Computed values

| Formula | Case | Theory | Remark | Proportion of the CBM wavefunction residing on V [%] | CB edge exchange splitting (minority spin minus majority spin) [eV] |
|---|---|---|---|---|---|
| 4H-SiC (space group P6₃mc) with 1.56% of the Si atoms replaced by V (7.6×10²⁰ cm⁻³) | periodic array of neutral dopants, site beside 4 C (quasi-cubic), at the undoped r2SCAN lattice, site symmetry m, no spin-orbit coupling | HSE06 on r²SCAN geometries | not checked against measurements; another form is close in energy, and other methods may prefer it | 17 | -0.014 |
| 4H-SiC (P63mc) with V on 6.25% of the Si sites (3.0×10²¹ cm⁻³) | periodic array of neutral dopants, site beside 4 C (quasi-cubic), at the undoped r2SCAN lattice, no spin-orbit coupling | r²SCAN | not checked against measurements | 22 | -0.013 |